Calculated properties

L10 CuNi [#123], Ni(2p) photoemission peak, reference: NiAl, in space group 221 by DFT-r2SCAN -> core-level binding energy referenced to the Fermi level 851.71 eV, core-electron binding energy shift (ΔCEBE) -1.09 eV, core-level shift in the initial-state approximation -0.62 eV, final-state contribution to the CLS -0.47 eV